DFT results

We ran r²SCAN on an O atom (bonded to 3 In; 3.61 Å from the defect) at an O vacancy (charge +2; the missing O was bonded to 2 In and 1 Ga; nearest metals Ga at 2.4 Å, In at 2.5 Å, In at 2.5 Å, Ga at 3.0 Å and Zn at 3.1 Å) in InGaZnO4 in the amorphous state (remark: such values missed their lab check; a learned potential made the glass) and found that its ¹⁷O QCC (C_Q) is 5.16 MHz and its η_Q is 0.34.